Calculated properties

Ba₂LaTaO₆ (#148), biaxially strained by +2.4% in the (101̄0) plane, cell otherwise fixed by B1WC -> calculated band gap 4.84 eV
PbCdSn2Se4 (C2/m), -1.5% biaxial strain in the (010) plane by DSH+SOC -> calculated band gap 0.43 eV
TiRuNiAl (#216) by r²SCAN+rVV10 -> calculated band gap 0.00 eV
cubic InN, biaxially strained by +1.6% in the (001) plane, cell otherwise fixed by DFT (LDA) -> calculated band gap 0.00 eV [experiment: unstrained InN (zincblende, F-43m): band gap 0.61 eV (direct)]
Hf₂Ta₃Pt (#166), lattice fixed to that of Hf₂V₃Pt by DFT-r2SCAN -> calculated band gap 0.00 eV
Ti₃AlN₂ MAX phase by DFT-r2SCAN -> calculated band gap 0.00 eV
ordered Rh₃As₁.₅P₀.₅ (#42) by DFT-PBEsol -> calculated band gap 0.00 eV
CaScSe₂ (#166), lattice fixed to that of CaYSe₂ by DFT-PBEsol -> calculated band gap 0.00 eV